Simulation summary

| Crystal | System | Method | Remark | O–Si bond length [angstrom] | O–Zn(ads) bond length [angstrom] |
|---|---|---|---|---|---|
| α-cristobalite SiO2(101) with 4.9 Q³ silanols/nm² | surface O atom (bonded to Si, and to Zn of the adsorbate; 0.2 Å below the adsorbate-free surface's top heavy atom) beside the adsorbed product of the step Zn-O-H* + Hf(NMe2)4 → Zn-O-Hf(NMe2)3* + HNMe2 (earlier: ZnMe2 binds at O-H and loses Me as CH4, then H2O replaces the grafted group's Me with OH, releasing CH4), surface coverage 0.61 nm⁻² | r2SCAN+rVV10 | the product may have lower forms | 1.58 | 1.83 |